At the RPBE level, the (111) surface of Ni20Sn3B6 (Fm-3m) (no spin) shows a surface energy of 1.4 J/m2.
At the DFT-r2SCAN level, the (021) surface plane of orthorhombic Au2 Pd1 Ti1 (No. 59) shows a surface energy of 1.4 J/m2.
At the r2SCAN+rVV10 level, the (100) surface plane of orthorhombic Cd1 Mg2 S4 Zn1 (No. 31) shows a surface energy of 0.7 J/m2.
According to DFT-r2SCAN, the (10-13) surface plane of hexagonal Re3 V1 Zr2 (No. 194) has a surface energy of 3.0 J/m2.
At the DFT-PBEsol level, the (11-22) surface plane of hexagonal Ho5 Tl4 (No. 193) shows a surface energy of 1.1 J/m2.
According to DFT-r2SCAN, the (100) surface plane of tetragonal Ni1 Sn3 Sr1 (No. 107) (spin-unpolarized) has a surface energy of 0.6 J/m2.
At the DFT-r2SCAN level, the (0001) surface plane of trigonal Ba1 O4 Sn3 (No. 164) shows a surface energy of 0.0 J/m2.
According to DFT-r2SCAN, the (112) surface of Cu4Au3Al (Immm) has a surface energy of 1.2 J/m2.
According to DFT-r2SCAN, the (20-21) surface of Mg15Si (P-6m2) has a surface energy of 0.7 J/m2.
According to r2SCAN+rVV10, the (100) surface plane of monoclinic C6H12O (No. 7) has a surface energy of 0.1 J/m2.
According to DFT-r2SCAN, the (013) surface of Ti3Nb2Mo (P21/m) has a surface energy of 2.2 J/m2.
According to DFT-r2SCAN, the (001) surface plane of monoclinic In8 Mn1 Sc7 Se16 (No. 12) has a surface energy of 0.1 J/m2.
At the r2SCAN+rVV10 level, the (321) surface plane of Cr3Si-type Mo3Os shows a surface energy of 3.6 J/m2.
At the DFT-r2SCAN level, the (011) surface plane of orthorhombic O5 Pa1 Sb1 (No. 64) shows a surface energy of 1.0 J/m2.
At the r2SCAN+rVV10 level, the (201) surface plane of tetragonal Ag2 Bi2 Sr1 (No. 129) shows a surface energy of 0.7 J/m2.
According to DFT-r2SCAN, the (11-20) surface plane of rhombohedral Ce2 Co15 Ga2 (No. 166) has a surface energy of 1.9 J/m2.
According to DFT-r2SCAN, the (010) surface plane of orthorhombic Mg1 Pd2 (No. 62) has a surface energy of 1.4 J/m2.
At the DFT-r2SCAN level, the (101) surface plane of orthorhombic Ag7 Cr8 Cu1 Hf8 S32 (No. 42) shows a surface energy of 0.7 J/m2.
At the r2SCAN+rVV10 level, the (116) surface plane of tetragonal As16 Cd3 Fe1 In8 Sn4 (No. 119) shows a surface energy of 0.8 J/m2.
At the DFT-r2SCAN level, the (110) surface of Na2SiN2 (Ibam) shows a surface energy of 0.7 J/m2.
At the DFT-r2SCAN level, the (331) surface plane of cubic Ni2 Si1 Ti1 (No. 225) (spin-unpolarized) shows a surface energy of 2.0 J/m2.
At the DFT-r2SCAN level, the (116) surface plane of tetragonal Mg3 Pb1 Te16 Zn12 (No. 119) shows a surface energy of 0.4 J/m2.
According to DFT-r2SCAN, the (100) surface plane of tetragonal Ca1 Se3 (No. 113) has a surface energy of 0.2 J/m2.
According to DFT-r2SCAN, the (101) surface of LiSr2Ga7 (P-4m2) has a surface energy of 0.9 J/m2.